Calculated properties

Q: What does DFT-PBEsol give for orthorhombic Ga3InP2Sb2 (Amm2)?
A: The B0 is 60 GPa.